binary-encounter-Bethe (BEB) theory on Hartree-Fock orbitals with an ωB97M-V threshold run on gaseous HfI(NMe2), name: (dimethylamido)iodohafnium (remark: not checked against measurements) finished: total electron impact ionisation cross-section at 8 eV = 0.562 Å², total electron impact ionisation cross-section at 10 eV = 1.47 Å², total electron impact ionisation cross-section at 12 eV = 3.19 Å²
LDA + Landauer transport run on Co at the Σ9 (114)[1-10] symmetric tilt boundary in face-centred cubic Ir, on Ir sites, solute coverage 3.19 atoms/nm² (remark: the same calculation in r2SCAN missed its lab check on pure metals' clean boundaries; a lower structure may exist; the functionals differ widely on the added resistance; what a magnetic solute adds depends strongly on the functional; may not be converged) finished: spin-up RA product = 1.10 fΩ m², AR_↓ = 1.11 fΩ m²
rev-vdW-DF2 run on clean Al(111), ordered monolayer of the phosphonic acid C4H11O3P (R-PO(OH)2 → RPO3* + H2, R = butyl), packing density 3.63 molecules/nm², 1 per supercell finished: no. of gauche bonds in tails = 0 per cell, mean number of adsorbate–substrate bonds = 3 per molecule, average O(molecule)–Al(surface) bond distance = 1.85 Å
LAK ΔSCF on r²SCAN geometries run on amorphous indium gallium zinc oxide with an atomic ratio of In:Ga:Zn = 1:3:2, O atom (neighbours Ga at 1.78 Å (which has 3 O), Zn at 2.01 Å (5 O), In at 2.12 Å (5 O); 2.69 Å from the defect) at an O vacancy holding one H (charge +1; as H on metal; the missing O was bonded to 2 Ga and 1 Zn; nearest metals Ga at 1.8 Å, Ga at 1.9 Å, Zn at 2.2 Å, Ga at 2.9 Å and Zn at 3.4 Å) (remark: not checked against measurements; a learned potential made the glass; without the cell's charged background, about 0.2 eV higher per unit of positive charge) finished: E_B(O 1s) − ⟨E_B(O 1s, defect-free film)⟩ = 0.00 eV
r2SCAN run on zirconium trialuminide (No. 139), D0₂₃, shear on the (001) plane in the [010] direction, remaining stress components relaxed to zero (remark: this method missed its lab check) finished: ideal shear strength (ISS) taken as the first peak in true stress = 14.9 GPa, τ_ideal/G = 0.161
PBEsol run on hydroxylated (-111)-oriented monoclinic HfO2 surface with 2.3 × 10¹⁴ terminal and 2.3 × 10¹⁴ bridging OH per cm², band of the bend of CH bonded to two C and Ru (mixed with the C-C stretch of CH bonded to two C and Ru; the highest in wavenumber of 6 such; 2 modes per cell) at the reacting site after the step O-H* + RuCp2 → O-Ru(C5H5)* + CpH, in-plane cell area of 1.3 nm² (remark: not checked against measurements; the product may have lower forms) finished: IR intensity per cell with the field normal to the surface = 0.3 km/mol
transition-state theory on r²SCAN+rVV10 run on Zn2SiO4 in non-crystalline form, reaction Si-O + H2 → Si-H + H-O of one molecule with one Si-O bond, single site chosen for a low-energy product: bond length 1.65 Å, Si under attack bound to 4 O, departing O bound to 1 Si and 2 Zn with angles of 91° and 111° to that bond (remark: not checked against measurements; a learned potential made the glass; other bonds change too; may be several orders of magnitude too high; the search is unsure in glasses with a metal; reducing the cations instead may be far more favourable; no tunnelling or back reaction) finished: log₁₀ of the elementary-step rate constant in s⁻¹ once the molecule has reached the bond, at 25 °C = -19.2, log10 per-bond rate (s⁻¹, equilibrated with 1 bar of gas, 25 °C) = -29.0
r2SCAN run on amorphous Ga-Zn-O with Ga:Zn = 2:1, O atom (bonded to 3 Ga; 2.25 Å from the defect) at an O vacancy (charge +2; the missing O was bonded to 2 Ga and 1 Zn; nearest metals Ga at 2.3 Å, Ga at 2.5 Å, Ga at 2.6 Å, Zn at 3.1 Å and Ga at 3.4 Å) (remark: such values missed their lab check; a learned potential made the glass) finished: nuclear quadrupole coupling constant C_Q of ¹⁷O = 6.71 MHz, asymmetry η_Q of the quadrupole coupling tensor = 0.16
LAK on r²SCAN geometries run on amorphous indium gallium zinc oxide with an atomic ratio of In:Ga:Zn = 1:4:1, In atom (bonded to 6 O at 2.11 to 2.26 Å), sample 5, generated by quenching, no defect introduced (remark: such values missed their lab check, which had only other elements; a learned potential made the glass) finished: ¹¹⁵In NMR quadrupolar coupling parameter C_Q = -139 MHz
r²SCAN+rVV10 run on beryllium and titanium co-doped AlN, hexagonal BN-like polymorph with planarity enforced, 25% and 25% of cation sites respectively, relaxed lattice parameters and positions (zero stress), one Al24Be12Ti12N48 SQS, no configurational averaging (remark: not checked against measurements) finished: a = 3.244 Å, c lattice parameter = 4.237 Å
r²SCAN+rVV10//rev-vdW-DF2 run on the reaction SiH4* → SiH3* + H* on Mo(110) precovered with 6.2 I per nm², 1.12 nm² cell (remark: not checked against measurements; the layer rearranges into a higher form than its reference, and a lower one may exist; it may split as it lands; an adsorbed state may be short-lived) finished: energy change of the surface reaction, each species adsorbed on its own = -1.08 eV
HSE06 + one-dimensional multiphonon theory run on zincblende gallium phosphide (No. 216), V_P center, total magnetization (μB): 0 for q = -1, 1 for q = -2 (remark: one charge is never the lowest (negative U); such values missed their lab check badly, and real capture can be far faster) finished: direct non-radiative multiphonon capture cross-section for electrons at 300 K, defect initially in charge state -1 = 2.4e-17 cm², direct non-radiative multiphonon capture cross-section for electrons at 150 K, defect initially in charge state -1 = 9.1e-18 cm², direct non-radiative multiphonon capture cross-section for electrons at 450 K, defect initially in charge state -1 = 3.4e-17 cm², nonradiative electron capture coefficient at 300 K, direct multiphonon emission, for a center initially in charge state -1 = 4.5e-10 cm³/s, local Arrhenius activation energy of the electron-capture cross-section σ_n at about 300 K, trap charge -1 before capture = 0.03 eV
r²SCAN-D4//ωB97X-D3(BJ) run on gaseous WCl5(NiPr2), name: pentachloro(diisopropylamido)tungsten (remark: not checked against measurements) finished: ionization energy without geometry relaxation = 8.98 eV, VEA = 3.11 eV, adiabatic electron affinity = 3.36 eV, E(neutral) − E(anion) at the anion's equilibrium geometry = 3.42 eV
ωB97X-D3(BJ) run on exit-channel complex of the protolysis WOCl3F(g) + HCl(g) → WOCl4(g) + HF(g), in the singlet electronic state finished: W-F bond length (bond that breaks during the reaction) = 2.58 Å, W-F Mayer bond order (bond broken by the reaction) = 0.17, H-Cl bond length (bond that breaks during the reaction) = 2.53 Å, H-Cl Mayer bond order (bond broken by the reaction) = 0.03, r(W–Cl) for the bond made in the reaction = 2.33 Å, MBO of the W–Cl bond that forms in the reaction = 0.99
PBE0-D3(BJ) on r²SCAN+rVV10 geometries run on GeSe in non-crystalline form, reaction Ge-Se + HCl → Ge-Cl + H-Se of one molecule with one Ge-Se bond, reaction at the bond whose TS lies lowest of those examined (remark: barely checked against measurements; a learned potential made the glass; probably about 0.2 eV too low, to judge by coupled cluster on molecules; the molecule may have easier ways to react; the attacked bond doesn't fully break) finished: activation energy relative to the molecule's lowest-energy state next to the bond = 0.91 eV
r²SCAN+rVV10 on rescaled r²SCAN geometries run on titanium monosilicide (No. 62), Ar bound to the Si vacancy (remark: not checked against measurements; the small cell strains the interstitial, raising its energy) finished: log₁₀ c_v for 50% Ar trapping at 100 °C (c_v in vacancies per host atom) = -82.2, log₁₀ c_v for 50% Ar trapping at 400 °C (c_v in vacancies per host atom) = -45.9, log₁₀ c_v for 50% Ar trapping at 800 °C (c_v in vacancies per host atom) = -29.0